According to r2SCAN+rVV10, La₈As₃NSe₄ (space group #166) has a real part of the dielectric function at 633 nm of 5.0 and a dielectric loss factor ε″ at 633 nm wavelength of 1.2.